DFT results

a-InGaZnO (In:Ga:Zn = 3:1:1), O atom (of a hydroxyl; neighbours In at 2.14 Å (which has 6 O), In at 2.34 Å (6 O), In at 2.43 Å (5 O); H at 0.969 Å; 0.97 Å from the defect) at interstitial H (charge +1; as a hydroxyl; nearest metals In at 2.5 Å, In at 2.8 Å, In at 2.9 Å, In at 3.1 Å and In at 3.1 Å), 1 eV line broadening, absolute energy scale set by the measured peak of ZnO / r2SCAN with a full core hole (remark: such values missed their lab check; a learned potential made the glass) / rising-edge energy at 0.25 Mb in the O K-edge absorption spectrum: 533.15 eV / absorption-weighted mean photon energy ⟨E⟩ at the O K edge from 528 to 548 eV: 539.29 eV / E_peak (O K-edge XAS, peak 1 of 3): 535.4 eV / O K-edge XAS peak position (peak 2 of 3): 540.9 eV / position of the 3rd of 3 oxygen K-edge X-ray absorption peaks: 547.4 eV
amorphous HfO2 film surface with an areal OH density of 6.7/nm², bis(ethylcyclopentadienyl)ruthenium adsorbed on a full inhibitor layer of (dimethylamino)trimethylsilane (bound by SiMe3(NMe2) + H* → SiC3H9* + C2H7N; 2.5 per nm²), 1.19 nm² surface unit cell, gas-phase pressure of 10 Pa / transition-state theory on r2SCAN+rVV10 (remark: not checked against measurements; one patch of a glass that a learned potential made; with estimated vibrations) / log10 of the fractional coverage of physisorbed or chemisorbed intact molecules in equilibrium with the gas at 250 °C, not counting reactions: -6.6